First-principles data

Si vacancy with added 2 H near the interface of SiO2 on Si(001) (model 3), located in Si, interface 1 at a distance of 3.4 Å by HISS (remark: one site in one model; includes a wider rearrangement of the stack; the same calculation in HSE06 missed its lab check) => E(+2/0) − E_V, with E_V of Si 0.13 eV
V_O near an interface of HfO2/SiO2/Si(110), 1.0 Å into the amorphous SiO2 from interface 2, the first interface of SiO2 with HfO2, at a site bonded to 2 Hf + 1 Si by hybrid DFT (HSE06) (remark: one site in one model; a metastable level; includes a wider rearrangement of the stack; this method missed its lab check) => E(+2/+1) − E_V, with E_V of Si 0.31 eV, (+2/+1) charge transition level below the CBM of Si 0.81 eV, +2/+1 trap level above the valence band edge of amorphous SiO2 3.99 eV, trap depth below the conduction band of amorphous SiO2, +2/+1 transition 3.48 eV, +2/+1 trap level above the valence band edge of amorphous HfO2 3.17 eV, trap depth below the conduction band of amorphous HfO2, +2/+1 transition 2.39 eV
three-coordinated Si defect (2 × N, 1 × O neighbors) near the interface of Si(001) with Si4O5N2, a-Si4O5N2 side of interface 1, d = 1.9 Å by TASK (remark: one site in one model; one charge is only metastable; the same calculation in HSE06 missed its lab check) => E(0/-1) − E_V, with E_V of Si 1.59 eV
an O vacancy with added H near the interface of HfO2 on Si(001), 0.3 Å into the amorphous HfO2 from interface 1, the upper (001) face of Si against HfO2 by DFT (r2SCAN) (remark: one site in one model; a metastable level in HSE06; the passivant doesn't stay bonded at the defect; the defect moves or rebonds away from this site; its depth differs with its charge; the same calculation in HSE06 missed its lab check) => E(+2/+1) − E_V, with E_V of Si 0.15 eV
interstitial H atom near the interface of an Al2O3 layer on Si(001), 7.9 Å into the Si from interface 2, the lower (001) face of Si against Al2O3, bonded to 2 Si at charge +1, bonded to 1 Si at charge -1 by HISS (remark: one site in one model; a metastable level in HSE06; the same calculation in HSE06 missed its lab check) => E(+1/0) − E_V, with E_V of Si 1.08 eV, E(0/-1) − E_V, with E_V of Si 1.02 eV
silicon vacancy (V_Si) in the vicinity of the Si(001)-Si3N4 interface, site with 4 bonded Si neighbours, 3.8 Å into Si from interface 2 by HISS (remark: one site in one model; one charge is only metastable; includes a wider rearrangement of the stack; the same calculation in HSE06 missed its lab check) => E(-1/-2) − E_V, with E_V of Si 1.62 eV
an N vacancy near the interface of Si2N2O on Si(001), 0.7 Å into the amorphous Si2N2O from interface 2, at a site bonded to 3 Si by TASK (remark: one site in one model; a metastable level in HSE06; the defect moves or rebonds away from this site; the same calculation in HSE06 missed its lab check) => E(0/-1) − E_V, with E_V of Si 0.85 eV